HSE06 on r²SCAN+rVV10 geometries gives silicon- and cerium-codoped HfO2, space group Pbcn (No. 60), cation-site fractions 6.25% Si and 6.25% Ce (fully relaxed Hf28Si2Ce2O64 supercell, one special quasi-random structure) (remark: not checked against measurements) a theoretical band gap (counting any defect levels) of 3.86 eV.
HSE06 on r²SCAN+rVV10 geometries gives polar orthorhombic (Pca21) Hf0.5Zr0.5O2 with Ti on 12.5% of the cation sites ((001) film at -2% biaxial strain, one quasi-random Hf14Zr14Ti4O64 cell) (remark: not checked against measurements) a theoretical band gap (counting any defect levels) of 4.67 eV.
HSE06 on r²SCAN+rVV10 geometries gives monoclinic (P21/c) ZrO2 with La on 6.25% of the cation sites, compensating vacancies on 1.56% of the O sites and uncompensated vacancies on 3.12% of the O sites (stress-free, one quasi-random Zr30La2O61 cell) (remark: not checked against measurements) a theoretical band gap (counting any defect levels) of 1.19 eV.
DFT (LDA) predicts that layered hexagonal phase of ZnO with a calcium cation fraction of 41.7%, constrained to stay flat (fully relaxed Zn28Ca20O48 supercell, one special quasi-random structure) (remark: the same calculation in HSE06 missed its lab check) has a theoretical band gap (counting any defect levels) of 1.77 eV.
HSE06 on r²SCAN+rVV10 geometries gives wurtzite ZnO with In on 8.33% of the cation sites and compensating vacancies on 4.17% of the cation sites (stress-free, one quasi-random Zn42In4O48 cell) (remark: this method missed its lab check) a theoretical band gap (counting any defect levels) of 2.34 eV.
r²SCAN+rVV10 gives wz-GaN:Zn,Sn with 25% Zn and 25% Sn as percentages of all cation sites (fully relaxed Ga24Zn12Sn12N48 supercell, one special quasi-random structure) (remark: the same calculation in HSE06 missed its lab check) a theoretical band gap (counting any defect levels) of 0.35 eV.
HSE06 on r²SCAN+rVV10 geometries gives Zn-Ge co-doped h-BN-like GaN (25% Zn, 25% Ge of cation sites), constrained to be planar (fully relaxed Ga24Zn12Ge12N48 supercell, one special quasi-random structure) (remark: this method missed its lab check) a theoretical band gap (counting any defect levels) of 1.64 eV.
DFT-r2SCAN predicts that Ga-substituted polar orthorhombic ZrO2 with Ga on 6.25% of cation sites and 1.56% of the O sites vacant to compensate it (coherent with the (111) plane of the polar phase at -1% biaxial strain, in its own most stable orientation, one SQS supercell (Zr30Ga2O63)) (remark: not checked against measurements; the best-oriented polar phase is strongly distorted) has a theoretical band gap (counting any defect levels) of 4.11 eV.
DFT-HSE06 gives Sr/W co-doped tetragonal Hf0.5Zr0.5O2 (P42/nmc) with 6.25% Sr and 6.25% W on the cation sites (fully relaxed Hf14Zr14Sr2W2O64 supercell, one special quasi-random structure) (remark: not checked against measurements; the tetragonal cell is distorted, and is tetragonal only on average) a theoretical band gap (counting any defect levels) of 4.52 eV.
DFT (LDA) predicts that a vertically stacked bilayer of SnSSe over SnS2 (SnSSe ordered S-Sn-Se from below) in AbC BcA stacking (bottom-up stacking notation, uppercase anions, strained into a commensurate 1×1 cell) (remark: not checked against measurements) has a theoretical band gap of 0.55 eV.
HSE06 on r²SCAN+rVV10 geometries gives layered hexagonal (held flat) AlN with Mg on 8.33% of the cation sites and Zr on 8.33% of the cation sites (clamped to the wurtzite phase's (0001) plane at +2% biaxial strain, one quasi-random Al40Mg4Zr4N48 cell) (remark: this method missed its lab check) a theoretical band gap (counting any defect levels) of 2.77 eV.
HSE06 on r²SCAN+rVV10 geometries predicts that (Zn, Mo)-codoped AlN in the rocksalt structure (25% and 8.33% of cation sites, respectively) (fully relaxed Al32Zn12Mo4N48 supercell, one special quasi-random structure) (remark: this method missed its lab check) has a theoretical band gap (counting any defect levels) of 1.54 eV.
DFT-r2SCAN gives P42/nmc-phase ZrO2 whose cation sites are 12.5% Y and whose O sites are 3.12% vacant, the vacancies compensating the dopant (coherent with the (001) plane of the polar phase at 0% biaxial strain, in its own most stable orientation, one SQS supercell (Zr28Y4O62)) (remark: not checked against measurements; the tetragonal cell is distorted, and is tetragonal only on average) a theoretical band gap (counting any defect levels) of 4.41 eV.
DD-PBE0 on r²SCAN+rVV10 geometries gives a CaTiO3-based perovskite alloy with 4 Na on the Ca sublattice and 4 Nb on the Ti sublattice per 8 formula units (single quasirandom supercell with P1 symmetry at zero stress) (remark: not checked against measurements) a theoretical band gap of 3.79 eV.
HSE06 on r²SCAN+rVV10 geometries predicts that wurtzite GaN with Be on 4.17% of the cation sites and Si on 4.17% of the cation sites (stress-free, one quasi-random Ga44Be2Si2N48 cell, lowest unconstrained path found for polarization reversal in 48 formula units) has a theoretical band gap (at the transition state) of 3.26 eV.
HSE06 on r²SCAN+rVV10 geometries gives antipolar orthorhombic Pbca ZrO2 (+1% biaxial strain relative to the polar phase's (011) plane, lowest-energy orientation for this phase) (remark: not checked against measurements) a theoretical band gap of 5.43 eV.
DFT (LDA) predicts that zb-ZnO:Mn with Mn on 4.17% of cation sites (fully relaxed Zn46Mn2O48 supercell, one special quasi-random structure) (remark: the same calculation in HSE06 missed its lab check) has a theoretical band gap (counting any defect levels) of 0.00 eV.
HSE06 on r²SCAN+rVV10 geometries predicts that P42/nmc-phase ZrO2 whose cation sites are 6.25% K and whose O sites are 4.69% vacant, the vacancies compensating the dopant (fully relaxed Zr30K2O61 supercell, one special quasi-random structure) (remark: not checked against measurements; the tetragonal cell is distorted, and is tetragonal only on average; nearer to cubic than to tetragonal) has a theoretical band gap (counting any defect levels) of 5.26 eV.
HSE06 on r²SCAN+rVV10 geometries gives wz-GaN:Be,Ge with 12.5% Be and 12.5% Ge as percentages of all cation sites (cell relaxed to zero stress, single Ga36Be6Ge6N48 SQS, lowest-energy polarization inversion path found with no imposed uniformity, 48 f.u.) a theoretical band gap (at the transition state) of 2.96 eV.
DFT (LDA) predicts that perovskite CaTiO3 with 4 Na for Ca and 4 Ta for Ti in 8 formula units (one quasi-random cell, stress-free, space group P1) (remark: not checked against measurements) has a theoretical band gap of 2.56 eV.
r²SCAN+rVV10 gives planar-constrained hexagonal h-ZnO doped with In on 12.5% of cation sites and charge-balanced by 6.25% cation vacancies (fully relaxed Zn39In6O48 supercell, one special quasi-random structure) (remark: the same calculation in HSE06 missed its lab check) a theoretical band gap (counting any defect levels) of 1.25 eV.
HSE06 on r²SCAN+rVV10 geometries predicts that antipolar Pbca-HfO2 with 3.12% of the host cations replaced by calcium and 3.12% by molybdenum (fully relaxed Hf30CaMoO64 supercell, one special quasi-random structure) (remark: not checked against measurements) has a theoretical band gap (counting any defect levels) of 3.08 eV.
rev-vdW-DF2 gives a bilayer of α-In2Se3-type Ga2Te3 (fourfold side down) on α-In2Se3-type Ga2Te3 (fourfold side up) in AcBbA BaAcB stacking (sites lettered from the bottom, anions in capitals) (remark: not checked against measurements; rough, as the gap is nearly or fully closed; a layer's own planes slip at some shifts, so it may keep its form only by symmetry) a theoretical band gap of 0.10 eV.
DFT-r2SCAN gives zb-GaN:Li,Si with Li on 4.17% and Si on 8.33% of cation sites (fully relaxed Ga42Si4Li2N48 supercell, one special quasi-random structure) (remark: the same calculation in HSE06 missed its lab check) a theoretical band gap (counting any defect levels) of 1.72 eV.